[RPBE ΔSCF on r2SCAN+rVV10 geometries] bare TiN(100), surface Ti atom (bonded to 5 N, and to Si of the adsorbate; 0.1 Å below the adsorbate-free surface's top heavy atom) beside intact adsorbed SiI4, coverage 0.86 per nm² (remark: its lab check passed, but had no case like this; partly dissociated, with a bond stretched by over 18%; at best metastable, as a reacted form is lower): binding energy offset of the titanium 2p3/2 photoemission peak from the substrate's own peak = -0.12 eV
[r2SCAN ΔSCF on r2SCAN+rVV10 geometries] bare anatase-phase TiO2 (101) substrate, surface Ti atom (bonded to 5 O, and to O of the adsorbate; 0.7 Å below the adsorbate-free surface's top heavy atom) beside intact adsorbed iPrOH, adsorption density 0.86 nm⁻² (remark: less sure for a transition metal in a compound): binding energy offset of the titanium 2p3/2 photoemission peak from the substrate's own peak = 0.04 eV, initial-state term of ΔE_B(Ti 2p3/2) relative to the substrate line = -0.15 eV, final-state term of ΔE_B(Ti 2p3/2) relative to the substrate peak = 0.19 eV
[PBEsol ΔSCF on r2SCAN+rVV10 geometries] clean (001)-oriented C54 TiSi2 surface, surface Ti atom (bonded to 8 Si, and to N of the adsorbate; 0.2 Å above the adsorbate-free surface's top heavy atom; one of 2 alike) beside intact adsorbed ZrCp(NMe2)3, adsorption density 0.64 nm⁻² (remark: its lab check passed, but had no case like this; the thin slab distorts; the surface is metastable, as it has a lower form; at best metastable, as a reacted form is lower): binding energy offset of the titanium 2p3/2 photoemission peak from the substrate's own peak = 0.72 eV